First-principles data

crystal, space group, system, functional, remark, result
alpha-gallium nitride, -, "Ca–P complex (CaGa–PN), charge 0, spin 1/2, about C3v symmetry, nucleus: Ga with 3 N at 1.91 to 1.95 Å and 1 P at 2.23 Å, 2.23 Å from the atom with the most spin, mean of 3 alike", PBEsol on HSE06 geometries, -, nuclear quadrupole coupling constant (NQCC) of gallium-69 16.0 MHz; spin density integrated over the atom's Voronoi cell 0.007 electrons
bare AlN(10-10), -, "N atom (in C2H6N; bonded to 2 C, and to Al of the surface) of reacted ZrCp(NMe2)3 (split into C9H17N2Zr (on Al and N) and C2H6N (on Al)), coverage 0.59 per nm²", r2SCAN ΔSCF on r2SCAN+rVV10 geometries, "its lab check passed, but had no case like this; other products may be lower", "EB(N 1s) (adsorbate-free surface E_vac = 0, calibrated to one experimental line) 402.34 eV; ΔEB(N 1s) relative to the substrate line 1.23 eV; N 1s initial-state shift vs. the substrate line 0.51 eV; final-state term of ΔEB(N 1s) relative to the substrate peak 0.72 eV"
hydroxylated (0001) surface of α-quartz SiO2 with 9.7 geminal Si-OH groups per nm², -, "etch step (*O)2SiCl2 + HCl(g) + H2O(g) → (*O)SiCl3 + *OH + H2O(g) (HCl breaking the Si-O back bond, with H2O as the proton's relay), simulation box with 1.44 nm² in-plane area", transition-state theory on HSE06-D3(BJ)//r2SCAN+rVV10, r2SCAN+rVV10 missed its lab check on barriers; a lower path may exist; a proton is already shared or passed in the adsorbed state, log₁₀ of the surface reaction rate constant k (s⁻¹) from the adsorbed state at 25 °C -25.9; log₁₀ of the surface reaction rate constant k (s⁻¹) from the adsorbed state at 250 °C -10.0; log₁₀ of the surface reaction rate constant k (s⁻¹) from the adsorbed state at 600 °C -1.5
EtOH adsorbed on a free monolayer of MoSe2, -, "coverage 0.66 per nm², intact", rev-vdW-DF2//r2SCAN+rVV10, not checked against measurements, adsorbate binding energy Eb (more negative = stronger binding) -0.26 eV
MoO2F2 adsorbed on CO-precovered Mo(110) with 10.7 CO per nm², -, slab area 1.12 × 10⁻¹⁴ cm² per cell, rev-vdW-DF2, -, shortest bond from adsorbate Mo to surface Mo 2.86 Å; minimum bond length from adsorbed-species oxygen to surface molybdenum 2.04 Å; longest Mo-F bond length in the adsorbate 1.86 Å; longest Mo-O bond length in the adsorbate 2.06 Å
pentatitanium trisilicide (Ti5Si3), "P6_3/mcm, hexagonal", "He bound to the Ti vacancy, lowest in energy of the symmetry-distinct Ti sites, He coordination: 8 Ti + 6 Si", PBEsol on rescaled r2SCAN geometries, not checked against measurements, "binding energy Eb between the vacancy and the He interstitial (zero-point vibrations omitted, positive if binding is favourable) 0.78 eV; trapping energy of interstitial helium at the vacancy (positive if trapping is favourable, including r2SCAN zero-point energy) 0.77 eV"
amorphous InGaZnO4 (cooled at 3 K/ps), -, "O atom (bonded to 1 In, 1 Ga and 1 Zn at 1.82 to 2.15 Å), defect-free, quenched sample 6", HSE06 on r2SCAN geometries, such values missed their lab check; a learned potential made the glass, nuclear quadrupole coupling constant C_Q of ¹⁷O 3.55 MHz
bare (-111) surface of monoclinic HfO2, -, "surface Hf atom (bonded to 6 O, and to O of the adsorbate; 1.3 Å below the adsorbate-free surface's top heavy atom) beside reacted SiMe3(OH) (split into C3H9OSi (on Hf) and H (on O)), surface concentration Γ = 0.76 nm⁻²", r2SCAN ΔSCF on r2SCAN+rVV10 geometries, "its lab check passed, but had no case like this; its calibration, in a metal, may not carry over; other products may be lower; less sure for a transition metal in a compound", "EB(Hf 4f7/2) (adsorbate-free surface E_vac = 0, calibrated to one experimental line) 21.31 eV"
amorphous indium-zinc oxide (1:5 In:Zn), -, "O atom (bonded to 4 Zn; 2.57 Å from the defect) at an O vacancy (charge 0; the missing O was bonded to 2 In and 2 Zn; nearest metals In at 1.7 Å, Zn at 1.9 Å, Zn at 2.1 Å, In at 2.9 Å and Zn at 3.2 Å)", HSE06 on r2SCAN geometries, such values missed their lab check; a learned potential made the glass; it may ionize in a larger cell, nuclear quadrupole coupling constant C_Q of ¹⁷O 1.99 MHz
amorphous In-Ga-Zn-O (In:Ga:Zn = 4:1:1), -, "In atom (bonded to 5 O; 3.50 Å from the defect) at an O vacancy with one H 3.6 Å away (charge -1; as H on metal; the missing O was bonded to 2 In, 1 Ga and 1 Zn; the metals nearest to the vacant site are Zn at 1.8 Å, In at 1.8 Å, Zn at 2.5 Å, In at 2.7 Å and In at 3.5 Å)", LAK on r2SCAN geometries, "such values missed their lab check, which had only other elements; a learned potential made the glass; it may ionize in a larger cell; metals trap two of the electrons, and in HSE06 such forms are almost never as stable as charge +1", ¹¹⁵In nuclear quadrupole coupling constant (C_Q) -238 MHz
amorphous gallium-zinc oxide (1:5 Ga:Zn), -, "Ga atom (neighbours O at 1.81, 1.84 and 1.85 Å; H at 1.61 Å; nearest metal Zn at 2.95 Å; 1.61 Å from the defect) at an O vacancy holding one H (charge +1; as H on metal; the missing O was bonded to 1 Ga and 3 Zn; nearest metals Zn at 1.9 Å, Ga at 2.0 Å, Zn at 2.0 Å, Zn at 2.4 Å and Zn at 3.1 Å)", r2SCAN meta-GGA, "not checked against measurements; a learned potential made the glass; without the cell's charged background, about 0.2 eV higher per unit of positive charge; with the core hole its sign may differ", initial-state Ga 1s core-level binding energy shift relative to the Ga average in the defect-free film -0.36 eV; initial-state ΔBE(Ga 1s) vs. the same atom without the defect -0.45 eV
dititanium nitride (Ti2N), "P4_2/mnm, tetragonal", "S interstitial defect (S(i)), ground-state site, S displaces host N from its site, 6-fold Ti coordination, ejected N off the lattice", r2SCAN meta-GGA, -, S Bader charge -1.98 e; V_Bader(S) 19.2 Å³
isolated Ag adatom at the A step of stepped Ru(0001) (square microfacet), -, -, RPBE, the same calculation in r2SCAN+rVV10 missed its lab check on barriers, "migration barrier on the upper terrace, by hopping 0.064 eV; hop barrier for an adatom attached at the step's foot, moving along the step 0.227 eV; interlayer hopping barrier Ea, upper step edge → lower terrace 0.278 eV; Ehrlich–Schwoebel barrier for hopping (step-descent saddle energy minus terrace saddle energy) 0.231 eV"
C, Fd-3m, "Mg on C's site, net spin 2 μB at charge 0 and 1 μB at charge -1", DD-r2SCAN, such values missed their lab check, 0 K emission peak width (FWHM) for capture of a CBM electron by the 0 charge state 0.26 eV; FWHM at 0 K of the luminescence from hole capture by a centre of charge -1 0.25 eV
ruthenium at the Σ5 [001](310) symmetrical tilt grain boundary in fcc iridium, -, number of solute atoms per unit GB area = 1.07 nm⁻², DFT (PBEsol), the same calculation in r2SCAN missed its lab check, "segregation energy at the most favorable segregation site, referenced to the lowest-energy bulk Ir site (negative means segregation is favorable) -0.06 eV"
amorphous indium-gallium oxide (3:1 In:Ga), -, "O atom (of a hydroxyl; neighbours In at 2.19 Å (which has 5 O), In at 2.21 Å (6 O); H at 0.972 Å; 0.97 Å from the defect) at interstitial H (charge +1; as a hydroxyl; nearest metals In at 2.4 Å, In at 2.6 Å, Ga at 2.8 Å, In at 2.8 Å and In at 3.0 Å)", LAK on r2SCAN geometries, such values missed their lab check; a learned potential made the glass; includes a lasting rearrangement of the glass, nuclear quadrupole coupling constant C_Q of ¹⁷O -5.86 MHz; EFG tensor asymmetry 0.50
one adsorbed Bi atom on an Zn(0001) substrate, -, -, DFT (PBEsol), the same calculation in r2SCAN+rVV10 missed its lab check on metal adatoms, "adatom adsorption energy, E_ads = E(slab+atom) − E(slab) − E(atom) -2.339 eV"
polar orthorhombic (Pca21) HfO2 with Y on 12.5% of the cation sites and compensating vacancies on 3.12% of the O sites, -, "(001) film at -2% biaxial strain, one quasi-random Hf28Y4O62 cell, uniform polarization reversal with the polar and spacer layers swapping roles", DFT (PBEsol), the same calculation in r2SCAN+rVV10 missed its lab check; includes an atom's hop to another site; real films switch at far lower fields, "Ec,int from the path's maximum slope, forward direction 11.4 MV/cm; homogeneous-switching coercive field from the path's steepest slope, backward 3.2 MV/cm"
the reaction CH3C(O)2CHC(O)O* → CH3C(O)2CC(O)O* + H* on Rh(100), -, -, rev-vdW-DF2, not checked against measurements, "reaction energy E_rxn, non-interacting separate adsorbates 0.12 eV"
fcc Al Σ9 (221)/[1-10] symmetric tilt GB with Cd substituted for Al, -, "GB coverage: 1 Cd/(0.48 nm²), loading: tension along the GB normal, T: 0 K, lateral lattice: fixed, bicrystal: 80 sites, min. width: 5.6 Å, GB spacing: 14 Å", RPBE, not checked against measurements; the boundary with Cd rearranged before its highest stress; the clean boundary rearranged before its highest stress, ideal tensile strength change vs. pristine GB -20.8 %
amorphous Al2O3 with 7.2 OH per nm², -, "C atom (bonded to 3 H and C; one of 12 alike) of intact adsorbed Hf(OtBu)4, coverage 0.45 per nm²", r2SCAN+rVV10, "one small patch, and a learned potential made the glass; the surface is metastable, as it has a lower form; partly dissociated, with a bond stretched by over 18%; a bond of the surface opens", d(C–H) 1.09 Å; carbon–carbon bond length 1.53 Å; height h above the top non-H atom of the adsorbate-free slab 1.2 Å
IrO2, P42/mnm, "dissolved Pt, rich limits set by the pure elements or spontaneous vacancies, ignoring other compounds", r2SCAN meta-GGA, not checked against measurements; this route is in doubt, "Ir-rich equilibrium activation enthalpy of interstitial diffusion, with its most stable site as the zero of energy 5.60 eV; O-rich equilibrium activation enthalpy of interstitial diffusion, with its most stable site as the zero of energy 8.45 eV"
baddeleyite (zirconia), -, "Sc–Ta complex (ScZr–TaZr), charge +1, spin 1/2, about C1 symmetry, nucleus: O with 1 Sc at 2.14 Å and 2 Zr at 2.20 to 2.26 Å, with the most spin", HSE06 hybrid DFT, -, oxygen-17 hyperfine interaction tensor eigenvalue closest to zero 79.3 MHz; ¹⁷O principal hyperfine coupling constant (middle by magnitude) 80.2 MHz; principal component of A(¹⁷O) with the largest absolute value -290 MHz; core-polarization contribution to the ¹⁷O isotropic hyperfine coupling constant 105 MHz
"RhCl(CO) + SiHCl3 → RhH(SiCl3)Cl(CO) (gas phase, oxidative addition)", -, -, ωB97X-D3(BJ), -, "net charge on the Rh atom in reactant 1 by Hirshfeld partitioning 0.40 e; internuclear distance of the reacting Si–H bond in the second reactant 1.47 Å; Mayer bond order of the second reactant's reacting silicon–hydrogen bond 0.94; q(Si) (Hirshfeld, second reactant) 0.35 e"
splitting of CHCHCH* into co-products C2H2* and CH* on the (0001) face of cobalt, -, -, RPBE//rev-vdW-DF2, the saddle has no imaginary mode on a rigid slab; DFT didn't follow the whole path, "forward barrier Ea,fwd, referenced to the adsorbed reactant 0.73 eV"
reaction SiH4* + F* → SiH3* + HF* on Si-terminated PtSi(011) (axes b < a < c) precovered with 5.1 F per nm², -, slab area 1.58 × 10⁻¹⁴ cm² per cell, harmonic transition-state theory on rev-vdW-DF2, "this method missed its lab check on clean surfaces' barriers; it may split as it lands; the surface itself rearranges; the barrier may be too high, as the path starts above the reactants' lowest state", "lg(kf/s⁻¹) at 200 °C, site-normalised, unit coverages -8.0; lg(kf/s⁻¹) at 300 °C, site-normalised, unit coverages -4.5; lg(kf/s⁻¹) at 400 °C, site-normalised, unit coverages -2.1"
amorphous In-Ga-Zn-O (In:Ga:Zn = 3:2:1), -, "O atom (bonded to 1 In and 2 Ga at 1.83 to 2.13 Å), undefected host, quenched structure no. 3", r2SCAN meta-GGA, such values missed their lab check; a learned potential made the glass, nuclear quadrupole coupling constant C_Q of ¹⁷O 6.16 MHz; EFG tensor asymmetry 0.61
product complex for the gas-phase protonolysis reaction RuF5 + HI → RuF4I + HF, -, spin quartet, ωB97X-D3(BJ), -, "ΔS(298 K, 1 bar) relative to separated reactants -100.6 J/(mol K); net charge of the first reactant fragment from Hirshfeld population analysis -0.35 e; total spin population on the atoms of the first reactant 2.87"
β-gallium oxide, -, "Li–S complex (LiGa–SO), charge -1, spin 1/2, on the Ga site with 4 O at a mean 1.84 Å and the O site with 3 Ga at a mean 1.91 Å, about Cs symmetry, nucleus: S with 2 Ga at 2.30 Å and 1 Li at 2.37 Å, part of the defect and with the most spin", HSE06 hybrid DFT, this charge is never the stable one, CQ(³³S) -36.2 MHz; asymmetry parameter of the electric-field-gradient (EFG) tensor 0.15; spin density integrated over the atom's Voronoi cell 0.747 electrons; s-orbital spin population in the atom's PAW sphere 0.015 electrons; p-orbital spin population in the atom's PAW sphere 0.474 electrons; integrated d spin density inside the atomic PAW sphere 0.001 electrons
a parallel bilayer of CdI2-type ZnI2 in AbC AbC stacking, -, "sites lettered from the bottom, anions in capitals", optB86b-vdW, not checked against measurements, rigid-layer shear (C) mode frequency 12.5 cm⁻¹; ω_LBM (rigid layers) 24.2 cm⁻¹
a shorted capacitor of wurtzite Al0.67Sc0.33N (0001) between Mo(110) electrodes, -, "8 cation planes thick, ordered alloy with zigzag chains of the rarer cation, bcc Mo strained to fit the film, abrupt single-domain model, polarized from bottom to top, with one N vacancy in the layer of cation plane 2 from the bottom, one per 83 Å², neutral cell", PBEsol on r2SCAN+rVV10 geometries, not checked against measurements, uncorrected vacancy formation energy referenced to N2 at 0 K 3.95 eV
Si3H8* → SiH3SiHSiH3* + H* on Si-terminated C54-TiSi2(111) with preadsorbed CH3 at 10.3 nm⁻², -, slab area 1.36 × 10⁻¹⁴ cm² per cell, harmonic transition-state theory on RPBE//rev-vdW-DF2, "the surface itself rearranges; it may split as it lands; the layer has a lower arrangement that the search missed; the layer rearranges into a lower form than its reference; may include a further rebuilding of the surface; the barrier may be too low, as DFT didn't follow the whole path; the reactant is unbound in this method, so this means little", log10 of the forward rate constant in s⁻¹ at 200 °C -10.5; log10 of the forward rate constant in s⁻¹ at 300 °C -6.6; log10 of the forward rate constant in s⁻¹ at 400 °C -3.9